Computed values

| Crystal | Symmetry | Theory | Shear modulus of elasticity [GPa] | Elastic modulus [GPa] | experiment |
|---|---|---|---|---|---|
| BiInTe2 | R-3m | r²SCAN+rVV10 | 24 | 60 | - |
| SrF2 | P4/nmm | r2SCAN | 29 | 76 | SrF2 (Fm-3m): shear modulus 34.6 GPa (300 K, Hill average of single-crystal elastic constants), Young's modulus 89 GPa |
| CaMgMo2N4 | P63/mmc | r2SCAN | 175 | 426 | - |
| ZrTiMn4 | R3m | r2SCAN | 83 | 180 | - |
| TiTc2O6 | Pbcn | r²SCAN+U | 90 | 239 | - |
| MnTeCl6 | Pnn2 | r²SCAN+rVV10 | 15 | 38 | - |
| Zr6CoIn2 | P-62m | r2SCAN | 52 | 135 | - |
| Gd3RuO6 | P21/c | r2SCAN | 53 | 143 | - |